With LDA, we obtain for ordered Sr0.5Ca0.5N6 (space group F222, #22) (remark: doubtful: it includes the strain energy of another functional's geometry) an E_mix (ref. SrN6 and CaN6, both Fddd) of 2.197 meV/atom.